## In₄P₂AsSb in #111
MS2 results
mean atomic volume: 28.3 Å^3/atom